DFT results

1. trigonal GeSi3O (2-1-11) surface (#143): r²SCAN (remark: may be polar) E_surf 1.34 J/m^2
2. cubic Ni4ScGe (210) surface (#216), NSP calculation: r²SCAN E_surf 1.77 J/m^2
3. triclinic Fe4Sb5Te3 (001) surface (#1): r²SCAN E_surf 0.57 J/m^2
4. LiHf2O4F (Cmcm), (001) surface: r²SCAN E_surf 0.52 J/m^2
5. rhombohedral TaTiC2 (10-14) surface (#166): r²SCAN E_surf 1.70 J/m^2
6. antiperovskite ZnNi3C (100) surface, NSP calculation: r²SCAN E_surf 1.67 J/m^2
7. hexagonal SnHfBa3Se4S3 (21-31) surface (#173): r2SCAN+rVV10 (remark: perhaps lowered by a distortion) E_surf 0.61 J/m^2
8. cubic BiK3Te3 (100) surface (#198), alternate slab termination: r2SCAN+rVV10 E_surf 0.39 J/m^2